DFT results

Calculations on the complex formed by C substituting for O and Zn substituting for Al in α-Al2O3 (charge -1, spin 1, about C1 symmetry, nucleus: Al with 5 O at 1.86 to 1.97 Å and 1 C at 2.07 Å, 2.07 Å from the atom with the most spin) with DD-PBE0 on HSE06 geometries yield a ²⁷Al CQ of -3.58 MHz and a Voronoi spin population of the atom of 0.060 electrons. With HSE06, we obtain for the complex formed by Hf substituting for Al and Hf substituting for Al in AlN (charge -1, spin 1/2, about Cs symmetry, nucleus: Al with 4 N at 1.85 to 1.91 Å, 3.34 Å from the atom with the most spin, mean of 2 alike) (remark: the sign means little, as η is near 1) a ²⁷Al CQ of -3.17 MHz and a nuclear quadrupole coupling asymmetry η of 0.95.